With r²SCAN+SOC, we obtain for electrons in BaGa2O4 (barium gallate) [Ama2] a Seebeck coefficient at room temperature and a carrier concentration of 1e+18 cm⁻³ of -372 μV/K, a Seebeck coefficient at room temperature and a carrier concentration of 1e+19 cm⁻³ of -185 μV/K and a Seebeck coefficient at room temperature and a carrier concentration of 1e+20 cm⁻³ of -55 μV/K.